Within r²SCAN molecular dynamics, the recoil ejection of Ge from the surface of H-terminated Si<sub>0.5</sub>Ge<sub>0.5</sub>(100)-(2×1), one H per dimer atom, with F replacing H at 4.9 nm⁻² (kick along the outward normal to the Ge atom, which has 2 Ge-Si and 1 Ge-Ge bonds to the surface and lies 2.62 Å below the highest atom, 1.22 nm² cell at 0 K, one trajectory after a recoil of 7.486 eV) is found to have an outward z-displacement of Ge at time 136.3 fs of 3.51 angstrom, an outward z-displacement of Ge at time 173.8 fs of 4.02 angstrom and an outward z-displacement of Ge at time 217.3 fs of 4.51 angstrom.